Computed values

Q: What does HSE give for Mg<sub>2</sub>PtPd (P4/mmm, no. 123)?
A: The lowest optical phonon at the zone centre (negative if imaginary) is 91.97 cm⁻¹.